| Compound | Symmetry | Theory | Remark | Energy of mixing from Rb2SnCl6 and Rb2SnBr6 in the Fm-3m structure [meV/atom] |
|---|---|---|---|---|
| Rb2SnBrCl5 | I4mm, No. 107 | PBE+D3 | doubtful: it includes the strain energy of another functional's geometry | 3.181 |